r²SCAN run on ThRhGa (space group P-62m) finished: γ (most stable face and termination) = 1.34 J m-2
HSE run on Ba3AlAs3 (space group Cmce) finished: calculated minimum direct band gap = 1.31 eV, calculated band gap including spin-orbit coupling = 1.23 eV
r²SCAN run on ordered Mg2.5Zn0.5N2 (space group Pmmn) finished: G = 67 GPa, Young's modulus (Y) = 171 GPa
r²SCAN+rVV10 run on PbAc2I2 (space group P-3m1) finished: bulk modulus B0 = 21 GPa
r²SCAN+rVV10 run on (11-22)-oriented BiO2Zr2 surface (space group P-3m1) (remark: perhaps lowered by a distortion) finished: surface energy σ = 0.74 J m-2
r²SCAN run on CGe2Sc4 (space group I4/mmm) finished: magnetization M = 0.00 μB/atom
r²SCAN+rVV10 run on Ca2CdSe3 (space group Cc) finished: hydrogenic donor binding energy = 96.9 meV, donor Bohr radius = 10.8 Å, static relative permittivity εr screening a point charge = 7.0
r²SCAN run on Ca2FeMoO6 (space group P21/c) finished: bulk modulus B0 = 172 GPa
r²SCAN run on Ca2Ni2Cu (space group Immm) finished: ΔHf = -0.10 eV atom⁻¹
HSE run on ilmenite-type GeO3Zn (space group R-3) finished: calculated minimum direct band gap = 4.56 eV, calculated band gap including spin-orbit coupling = 4.37 eV
r²SCAN run on AgMo6S8 (space group R-3), (10-11) surface finished: work function φ = 5.10 eV
r²SCAN run on TiNbGa (space group P63/mmc), (11-24) surface finished: work function φ = 4.11 eV